{"compound": "Zr₂.₅Sc₂.₅Si₃", "space_group": "#193", "system": "random substitutional alloy", "method": "DFT (r2SCAN)", "mixing energy [meV/atom]": 12.5, "Ω (regular solution model) [eV per shared site]": 0.080, "ρ [g cm⁻³]": 4.54, "excess volume relative to Vegard's law [%]": -0.4}
{"compound": "Nb₀.₇₅V₀.₂₅", "space_group": "#229", "system": "random substitutional alloy", "method": "DFT (r2SCAN)", "mixing energy [meV/atom]": 48.2, "Ω (regular solution model) [eV per shared site]": 0.257, "ρ [g cm⁻³]": 8.10, "excess volume relative to Vegard's law [%]": 1.0}
{"compound": "BaZr₀.₂₃₈Sn₀.₇₆₂O₃", "space_group": "#221", "system": "random substitutional alloy", "method": "DFT (r2SCAN)", "mixing energy [meV/atom]": -11.4, "Ω (regular solution model) [eV per shared site]": -0.313, "ρ [g cm⁻³]": 6.92, "excess volume relative to Vegard's law [%]": 0.0}
{"compound": "Cu2CdGeTe3.6Se0.4", "space_group": "I-42m", "system": "random alloy", "method": "r2SCAN+rVV10", "mixing energy [meV/atom]": 5.0, "Ω (regular solution model) [eV per shared site]": 0.111, "ρ [g cm⁻³]": 6.04, "excess volume relative to Vegard's law [%]": 0.0}
{"compound": "Sb₀.₅Bi₀.₅Te", "space_group": "#164", "system": "random substitutional alloy", "method": "r2SCAN+rVV10", "mixing energy [meV/atom]": 0.8, "Ω (regular solution model) [eV per shared site]": 0.006, "ρ [g cm⁻³]": 7.22, "excess volume relative to Vegard's law [%]": 0.1}
{"compound": "YMgZn0.762Al0.238", "space_group": "P-62m", "system": "random alloy", "method": "DFT (r2SCAN)", "mixing energy [meV/atom]": 7.0, "Ω (regular solution model) [eV per shared site]": 0.116, "ρ [g cm⁻³]": 4.09, "excess volume relative to Vegard's law [%]": 0.0}
{"compound": "Cu2GeTe0.733Se2.267", "space_group": "Imm2", "system": "random alloy", "method": "r2SCAN+rVV10", "mixing energy [meV/atom]": 10.7, "Ω (regular solution model) [eV per shared site]": 0.116, "ρ [g cm⁻³]": 5.82, "excess volume relative to Vegard's law [%]": 0.0}
{"compound": "Ba₃MnVO₈", "space_group": "#166", "system": "random substitutional alloy", "method": "r2SCAN+U", "mixing energy [meV/atom]": 0.2, "Ω (regular solution model) [eV per shared site]": 0.004, "net spin magnetic moment per atom [Bohr magnetons per atom]": 0.00, "ρ [g cm⁻³]": 5.24, "excess volume relative to Vegard's law [%]": 0.0}
{"compound": "Nb2.429Hf2.571Te4", "space_group": "I4/m", "system": "random alloy", "method": "DFT (r2SCAN)", "mixing energy [meV/atom]": -18.8, "Ω (regular solution model) [eV per shared site]": -0.135, "ρ [g cm⁻³]": 9.53, "excess volume relative to Vegard's law [%]": -0.3}
{"compound": "RhAl₀.₇₃₃In₀.₂₆₇", "space_group": "#221", "system": "random substitutional alloy", "method": "DFT (r2SCAN)", "mixing energy [meV/atom]": 55.9, "Ω (regular solution model) [eV per shared site]": 0.572, "ρ [g cm⁻³]": 9.01, "excess volume relative to Vegard's law [%]": 0.8}
{"compound": "Hf₀.₂₃₃Ti₀.₇₆₇N", "space_group": "#225", "system": "random substitutional alloy", "method": "DFT (r2SCAN)", "mixing energy [meV/atom]": 17.7, "Ω (regular solution model) [eV per shared site]": 0.198, "ρ [g cm⁻³]": 7.63, "excess volume relative to Vegard's law [%]": 1.1}
{"compound": "GaP₀.₇₅As₀.₂₅", "space_group": "#186", "system": "random substitutional alloy", "method": "DFT (r2SCAN)", "mixing energy [meV/atom]": 4.6, "Ω (regular solution model) [eV per shared site]": 0.049, "ρ [g cm⁻³]": 4.45, "excess volume relative to Vegard's law [%]": -0.1}
{"compound": "In₀.₃₆₇Ga₀.₆₃₃N", "space_group": "#186", "system": "random substitutional alloy", "method": "DFT (r2SCAN)", "mixing energy [meV/atom]": 44.8, "Ω (regular solution model) [eV per shared site]": 0.386, "ρ [g cm⁻³]": 6.50, "excess volume relative to Vegard's law [%]": -0.1}
{"compound": "Ba₁.₅Sr₁.₅GeO", "space_group": "#62", "system": "random substitutional alloy", "method": "r2SCAN+rVV10", "mixing energy [meV/atom]": 16.8, "Ω (regular solution model) [eV per shared site]": 0.112, "ρ [g cm⁻³]": 5.06, "excess volume relative to Vegard's law [%]": 0.3}
{"compound": "Cr₀.₇₅Zr₀.₂₅B₂", "space_group": "#191", "system": "random substitutional alloy", "method": "DFT (r2SCAN)", "mixing energy [meV/atom]": 77.3, "Ω (regular solution model) [eV per shared site]": 1.238, "ρ [g cm⁻³]": 5.40, "excess volume relative to Vegard's law [%]": 1.9}
{"compound": "GaN₀.₉₇₈Sb₀.₀₂₂", "space_group": "#216", "system": "random substitutional alloy", "method": "DFT (r2SCAN)", "mixing energy [meV/atom]": 58.4, "Ω (regular solution model) [eV per shared site]": 5.380, "ρ [g cm⁻³]": 6.14, "excess volume relative to Vegard's law [%]": -0.1}
{"compound": "In₀.₆₂₂Al₀.₃₇₈Sb", "space_group": "#216", "system": "random substitutional alloy", "method": "r2SCAN+rVV10", "mixing energy [meV/atom]": 6.1, "Ω (regular solution model) [eV per shared site]": 0.052, "ρ [g cm⁻³]": 5.21, "excess volume relative to Vegard's law [%]": -0.3}
{"compound": "Cu₂Hg₀.₇₅Mn₀.₂₅SiS₄", "space_group": "#31", "system": "random substitutional alloy", "method": "DFT (r2SCAN)", "mixing energy [meV/atom]": 1.2, "Ω (regular solution model) [eV per shared site]": 0.052, "net spin magnetic moment per atom [Bohr magnetons per atom]": 0.00, "ρ [g cm⁻³]": 4.89, "excess volume relative to Vegard's law [%]": 0.0}
{"compound": "GdGa₀.₆₂₅Sc₀.₃₇₅O₃", "space_group": "#62", "system": "random substitutional alloy", "method": "DFT (r2SCAN)", "mixing energy [meV/atom]": 6.9, "Ω (regular solution model) [eV per shared site]": 0.146, "net spin magnetic moment per atom [Bohr magnetons per atom]": 0.00, "ρ [g cm⁻³]": 7.54, "excess volume relative to Vegard's law [%]": 0.1}
{"compound": "MoS₁.₄₈₆Se₀.₅₁₄", "space_group": "#160", "system": "random substitutional alloy", "method": "r2SCAN+rVV10", "mixing energy [meV/atom]": 1.7, "Ω (regular solution model) [eV per shared site]": 0.013, "ρ [g cm⁻³]": 5.43, "excess volume relative to Vegard's law [%]": 0.6}
{"compound": "Ge₀.₈₈₁Si₀.₁₁₉O₂", "space_group": "#136", "system": "random substitutional alloy", "method": "DFT (r2SCAN)", "mixing energy [meV/atom]": 9.0, "Ω (regular solution model) [eV per shared site]": 0.258, "ρ [g cm⁻³]": 6.03, "excess volume relative to Vegard's law [%]": 0.0}
{"compound": "Gd0.625Ca0.375TiO3", "space_group": "Pnma", "system": "random alloy", "method": "r2SCAN+U", "mixing energy [meV/atom]": 0.3, "Ω (regular solution model) [eV per shared site]": 0.007, "net spin magnetic moment per atom [Bohr magnetons per atom]": 0.75, "ρ [g cm⁻³]": 5.97, "excess volume relative to Vegard's law [%]": 0.3}
{"compound": "BaNb₀.₂₅Ti₀.₇₅O₃", "space_group": "#221", "system": "random substitutional alloy", "method": "DFT (r2SCAN)", "mixing energy [meV/atom]": -17.2, "Ω (regular solution model) [eV per shared site]": -0.460, "net spin magnetic moment per atom [Bohr magnetons per atom]": 0.01, "ρ [g cm⁻³]": 6.23, "excess volume relative to Vegard's law [%]": 0.3}
{"compound": "Ni₀.₂₃₃Fe₀.₇₆₇Al", "space_group": "#221", "system": "random substitutional alloy", "method": "DFT (r2SCAN)", "remark": "The cell didn't keep the structure that is given, since it was strained by 5%, so its values are those of a distorted form", "mixing energy [meV/atom]": 0.2, "Ω (regular solution model) [eV per shared site]": 0.002, "ρ [g cm⁻³]": 5.64, "excess volume relative to Vegard's law [%]": -0.9}
{"compound": "Sc0.5Zr0.5Ir3B4", "space_group": "P63/m", "system": "random alloy", "method": "DFT (r2SCAN)", "mixing energy [meV/atom]": -4.7, "Ω (regular solution model) [eV per shared site]": -0.150, "net spin magnetic moment per atom [Bohr magnetons per atom]": 0.00, "ρ [g cm⁻³]": 13.14, "excess volume relative to Vegard's law [%]": 0.0}
{"compound": "Nb₀.₂₅Y₀.₇₅B₂", "space_group": "#191", "system": "random substitutional alloy", "method": "DFT (r2SCAN)", "mixing energy [meV/atom]": -17.4, "Ω (regular solution model) [eV per shared site]": -0.278, "ρ [g cm⁻³]": 5.49, "excess volume relative to Vegard's law [%]": -1.0}
{"compound": "Cd0.5Mn0.5Se", "space_group": "F-43m", "system": "random alloy", "method": "r2SCAN+rVV10", "mixing energy [meV/atom]": 7.0, "Ω (regular solution model) [eV per shared site]": 0.056, "net spin magnetic moment per atom [Bohr magnetons per atom]": 0.00, "ρ [g cm⁻³]": 5.10, "excess volume relative to Vegard's law [%]": 0.2}
{"compound": "Sr₂V₀.₁₂₅Ti₀.₈₇₅O₄", "space_group": "#139", "system": "random substitutional alloy", "method": "r2SCAN+U", "mixing energy [meV/atom]": -1.0, "Ω (regular solution model) [eV per shared site]": -0.066, "net spin magnetic moment per atom [Bohr magnetons per atom]": 0.00, "ρ [g cm⁻³]": 5.02, "excess volume relative to Vegard's law [%]": 0.0}
{"compound": "Al0.867B0.133N", "space_group": "P63mc", "system": "random alloy", "method": "DFT (r2SCAN)", "mixing energy [meV/atom]": 112.5, "Ω (regular solution model) [eV per shared site]": 1.946, "ρ [g cm⁻³]": 3.31, "excess volume relative to Vegard's law [%]": 0.4}
{"compound": "In2Si1.8Ge0.2O7", "space_group": "C2/m", "system": "random alloy", "method": "DFT (r2SCAN)", "mixing energy [meV/atom]": 1.8, "Ω (regular solution model) [eV per shared site]": 0.108, "ρ [g cm⁻³]": 5.08, "excess volume relative to Vegard's law [%]": 0.0}
{"compound": "Pd4S0.75Se0.25", "space_group": "P-421c", "system": "random alloy", "method": "DFT (r2SCAN)", "mixing energy [meV/atom]": 1.9, "Ω (regular solution model) [eV per shared site]": 0.050, "ρ [g cm⁻³]": 10.31, "excess volume relative to Vegard's law [%]": 0.0}
{"compound": "BaSi₀.₁₂₅Ge₀.₈₇₅O₃", "space_group": "#19", "system": "random substitutional alloy", "method": "DFT (r2SCAN)", "mixing energy [meV/atom]": 1.2, "Ω (regular solution model) [eV per shared site]": 0.055, "ρ [g cm⁻³]": 4.94, "excess volume relative to Vegard's law [%]": 0.0}